Calculated properties

B3LYP predicts that trigonal Ba$_3$O$_2$P$_2$Se$_6$ (P-3m1, #164) has a calculated band gap of 2.50 eV.
DFT-r2SCAN gives KIO2F2 (Pca21) a calculated E$_g$ (direct) of 4.769 eV.
DFT-PBEsol predicts that neutral Mn on the Cu site in monoclinic CuMnSe$_3$Sr (P2$_1$/m, #11) (24 atoms/cell) has a mean density of states in a window of roughly ±0.4 eV centred on E$_F$ of 0.426 states/eV per atom, a spin polarisation in the vicinity of the Fermi level of 70.85 %, a total spin moment per cell of 21.98 Bohr magnetons and a maximum spin magnetic moment on a single atom of 3.907 Bohr magnetons.
DFT-PBEsol predicts that a hexagonal CaOSZn(11-20) slab (P6$_3$mc, #186) (3.7 Å thin film) has an ionization potential (IP) of 5.49 eV.
r2SCAN+D3(BJ)-ATM gives substitutional Al on the Si site (next to 4 Nb, 9 Si and 1 Ti) in orthorhombic Nb$_2$Si$_6$Ti (C222, #21) (1/24 substitution) (remark: doubtful: it includes the strain energy of another functional's geometry) a substitution energy of 0.35 eV.
DFT-r2SCAN predicts that substitutional Ti on the Y site in monoclinic LaRu$_2$YZn (Cm, #8) (1/6 substitution) has a length of lattice vector a of 9.340 angstrom, a lattice parameter b of 5.697 angstrom, a cell parameter along the c axis of 4.303 angstrom, an average bond length at the dopant site (15 nearest neighbors) of 3.217 angstrom and a change in average atomic volume of -1.544 %.
DFT-PBEsol predicts that neutral interstitial Sc in tetragonal BiNi$_2$Sc$_5$ (I4/mcm, #140) (relative to the pure elements, supercell of 32 atoms) has a formation energy of 2.05 eV.
PET-OMAD-S (machine-learned potential) predicts that orthorhombic Cd$_5$Pb$_3$S$_2$Se$_2$Te$_4$ (Fmmm, #69) has a volume per atom of 26.6 Å³/atom.
PET-MAD-S 1.6 (machine-learned potential) predicts that a neutral La vacancy defect (site 1 of 2) in monoclinic La$_3$Pt$_2$Si$_4$ (C2/m, #12) (relative to the pure elements, supercell of 27 atoms) has a formation energy of 4.14 eV.
rev-vdW-DF2 predicts that hexagonal GeMoRu (P-6m2, #187) has a mean density of states in a window of roughly ±0.2 eV centred on E$_F$ of 0.379 states/eV per atom and a mean carrier speed at the Fermi energy of 5.186 10⁵ m/s.
PET-MAD-S 1.6 (machine-learned potential) gives monoclinic Al$_3$Ca$_2$Se$_6$ (C2/m, #12) a volume per atom of 23.0 Å³/atom.
DFT-PBEsol predicts that trigonal Al$_3$Pt$_2$ (P-3m1, #164) has a mean density of states in a window of roughly ±0.4 eV centred on E$_F$ of 0.192 states/eV per atom.
r2SCAN+rVV10 gives a tetragonal InRu$_4$Sc$_5$(101) slab (P4/mmm, #123) (9.4 Å thin film) (remark: doubtful) a mean density of states in a window of roughly ±0.2 eV centred on E$_F$ of 0.794 states/eV per atom.
DFT-r2SCAN gives tetragonal ClF$_5$Tl$_2$V (I4mm, #107) a total magnetic moment per atom of 0.11 Bohr magnetons per atom.
HISS predicts that orthorhombic AlPt$_5$Zn$_2$ (Pbam, #55) has a mean density of states in a window of roughly ±0.4 eV centred on E$_F$ of 0.261 states/eV per atom.
DFT-PBEsol gives a monoclinic Ag$_2$Co$_2$Cu$_3$(100) slab (C2/m, #12) (8.5 Å thin film) a calculated band gap of 0.00 eV.